Computed values

TiVAs (P4/nmm) was studied in MACE-MPA-0 (machine-learned potential), where its formation energy per atom equals -0.39 eV/atom.